Computed values

## Ag5In3 in P-3m1, (11-20) surface, 7.8 Å film
PBE results
mean distance to the nearest neighbour: 2.890 Å
distance between the film's outermost nuclei: 6.830 Å
shortest distance between two atoms: 2.757 Å

## cesium thallium tin chloride CsTlSnCl6 in F-43m
r2SCAN+rVV10 results
volume: 28.4 Å³/atom

## strontium cadmium arsenide SrCd2As2 in P-3m1, (0001)-oriented surface, 14.7 Å thick
PBE+D3 results
remark: doubtful: it includes the strain energy of another functional's geometry
surface energy: 0.66 J/m2

## iridium triantimonide (IrSb3) in Im-3
HSE06 results
calculated widest gap near the Fermi level: 0.743 eV
calculated gap between filled and empty levels: 0.743 eV

## sodium indate (NaInO2) in R-3m
LDA results
volume: 12.0 Å³/atom

## gallium aluminum antimonide Ga5Al2Sb7 in Imm2, In replacing Ga (site 1 of 3), substituted fraction x = 1/10
PET-OMAD-S (machine-learned potential) results
substitution energy: 0.15 eV

## Mo4S3Te5 in Pm, sheet, 1-layer
PBE+D3(BJ) results
cleavage energy: 0.69 J/m2

## indium gallium aluminum nitride In4GaAlN6 in P3m1, neutral Ga-on-In antisite (site 4 of 4), 36-site supercell, all Δμ = 0 relative to the elemental phases
WC results
remark: doubtful: it includes the strain energy of another functional's geometry
formation energy: -1.30 eV